DFT results

| Crystal | Symmetry | Case | Functional | Remark | Maximum local spin moment [Bohr magnetons] |
|---|---|---|---|---|---|
| Ho2CF2 | P-3m1 | - | HSE12 | - | 3.976 |
| Bi12S23I | Cm | - | rVV10 | - | 0.478 |
| BaCo2P2O8 | P-3 | - | DFT (PBEsol) | - | 2.418 |
| (11$\bar{2}$0) trigonal LaNiO$_6$I surface | P312 | 7.8 Å film | SOGGA | - | 0.721 |
| (001) α-TeVO$_4$ surface | - | 12.1 Å film | DFT (PBEsol) | - | 0.855 |
| rhombohedral NiGaF$_6$ | R$\bar{3}$ | - | hybrid DFT (HSE06) | - | 0.927 |
| orthorhombic barium vanadium sulfide (BaVS$_3$) | C222$_1$ | (110) surface, 5.7 Å film | DFT (r2SCAN) | - | 0.959 |
| monoclinic Mg$_2$MnCl$_6$ | C2/m | free-standing 2D crystal, 2 layers | vdW-DF-C09 | - | 4.593 |
| (001) orthorhombic NiTi$_2$O$_5$ surface | Cmcm | 14.8 Å film | HISS | - | 1.759 |
| hexagonal FrCoF$_3$ | P6$_3$/mmc | - | r2SCAN+rVV10 | - | 2.669 |
| (100) tetragonal CoAu$_8$ surface | I4/mmm | 13.0 Å film | DFT (PBEsol) | not the ground state | 1.864 |
| Na2CrF4 | P21/c | - | DFT (PBEsol) | - | 3.170 |
| monoclinic BeV$_2$O$_6$ | C2 | neutral Be self-interstitial, 36-atom cell | hybrid DFT (HSE06) | doubtful: differences from other cells or methods may come from unequal k-meshes, smearings or other settings | 0.774 |
| orthorhombic TiRuTaVO$_8$ | Imm2 | - | hybrid DFT (HSE06) | doubtful | 1.055 |
| tetragonal Cs$_2$NiCl$_5$ | I4mm | - | vdW-DF2 | - | 0.655 |
| triclinic VNb$_4$O$_{12}$ | P1 | - | DFT (r2SCAN) | - | 0.799 |
| rhombohedral Nb$_4$MoSSe$_9$ | R3m | Sb substituting for Se (site 8 of 9), 11.1% Sb | HSE06+D3(BJ) | - | 0.709 |
| triclinic BaCaRu$_2$O$_8$ | P$\bar{1}$ | - | mTASK | - | 1.175 |
| Ti$_3$RuZn$_2$ | - | (101)-oriented film, about 9 Å thick ({310} on the underlying cubic axes), with Zr for the outermost Ti | DFT (PBEsol) | doubtful | 0.277 |
| CsCl-type MnPd | - | Na substituting for Pd, 1 in 16 | DFT (r2SCAN) | doubtful: the result may have an error that comes from the set-up or the analysis | 4.291 |
| PrAlH6 | R-3m | (11-20) surface, 9.4 Å film | hybrid DFT (HSE06) | - | 1.901 |
| tetragonal copper iron selenide (CuFeSe$_2$) | P$\bar{4}$2m | - | vdW-DF-cx | - | 3.189 |
| (10$\bar{1}$0) trigonal KFeMo$_2$O$_8$ surface | P$\bar{3}$m1 | 14.8 Å film | DFT (PBEsol) | doubtful: two programs disagree under PBEsol | 3.874 |
| monoclinic CuAsF$_5$ | C2/c | - | r2SCAN+D3(BJ) | not the ground state | 0.788 |